Computed values

Within HSE06+SOC, n-type conduction in In2ZnSe2S2 (P1, No. 1) is found to have a Seebeck coefficient α for a doping density of 1e+18/cm³ at 300 K of -282 uV/K, a Seebeck coefficient α for a doping density of 1e+19/cm³ at 300 K of -112 uV/K and a Seebeck coefficient α for a doping density of 1e+20/cm³ at 300 K of -30 uV/K.

Rb2P2S6 (Immm, No. 71) (at 300 K) was studied in r2SCAN+rVV10, where its 50% thermal conductivity accumulation frequency equals 36 cm^-1 and its 90% thermal conductivity accumulation frequency equals 232 cm^-1.

V2OF7 (Cm, No. 8) was studied in r2SCAN+U+rVV10 and HSE06, where its optical dielectric constant equals 2.27, its ionic dielectric constant equals 5.18, its refractive index n equals 1.51, its Δn equals 0.103, its sub-bandgap reflectance equals 0.041 and its electronic polarisability equals 10.0 Å³ per formula unit.

Within r2SCAN+SOC, n-type conduction in NbAgBaS4 (P21/m, No. 11) is found to have a Seebeck coefficient α for a doping density of 1e+18/cm³ at 600 K of -781 uV/K, a Seebeck coefficient α for a doping density of 1e+19/cm³ at 600 K of -582 uV/K, a Seebeck coefficient α for a doping density of 1e+20/cm³ at 600 K of -385 uV/K and a Seebeck coefficient α for a doping density of 1e+21/cm³ at 600 K of -191 uV/K.